Formula	Space group	Case	Theory	Remark	Result	observed
ordered RuAsTe₀.₅Se₀.₅	P-1	in the unit cell of Fe₂As₂TeSe	PBEsol	-	computed minimum direct energy gap 1.123 eV	-
ilmenite-type zinc metatitanate	-	-	PBEsol	-	computed minimum direct energy gap 3.054 eV	band gap = 3.1 eV
Y2ScGaO6	R-3	on the lattice of Y2ScAlO6	LDA+U	-	computed minimum direct energy gap 4.552 eV	-
AgTlSiSe₄	I-4	-	HSE06	-	computed minimum direct energy gap 1.578 eV	-
Pb₂TaNbO₇	Amm2	-	r2SCAN	doubtful: two programs disagree under PBEsol	computed minimum direct energy gap 2.757 eV	-
GaAsO3	R3m	-	mTASK	-	computed minimum direct energy gap 5.157 eV	-
Li₂SrGeSe₄	I-42m	-	LDA	-	computed minimum direct energy gap 1.015 eV	-
Mg₃Zn₂CdS₃Se₃	Cm	-	optB88-vdW	-	computed minimum direct energy gap 1.868 eV	-
LaInHgS₃	Cmcm	-	HSE06	-	computed minimum direct energy gap 1.570 eV	-
ordered PbZnSe₀.₅Te₀.₇₅S₀.₇₅	Pm	in the unit cell of Pb₄Sn₄Se₂Te₃S₃	HSE06	doubtful: a control may not isolate what it is meant to, or may not be quite as described	computed minimum direct energy gap 1.177 eV	-
Na₇Ag₅Sb₄O₁₆	P2	-	HSE06	-	computed minimum direct energy gap 2.379 eV	-
Bi2GeO5	Cmc21	-	r2SCAN	-	computed minimum direct energy gap 3.081 eV	Bi2GeO5 (orthorhombic, Cmc21): optical gap = 3.35 eV (powder, nanostructure, from absorption edge near 370 nm, nanosheet microflowers, UV-vis diffuse reflectance)
Al₂GeS	I-42d	pressurized to 6 GPa	HSE06	-	computed minimum direct energy gap 2.090 eV; hole eff. mass (directional harmonic avg.) 0.512 m_0; median photon energy of the optical transitions 4.927 eV	-
Sc₂GeO₄	R-3m	-	HSE06	-	computed minimum direct energy gap 3.291 eV	-
Li₂ZnSi	F-43m	-	PBEsol	-	computed minimum direct energy gap 1.250 eV	-
Ba₂SrWS₆	C2/m	-	HSE06	-	computed minimum direct energy gap 1.105 eV	-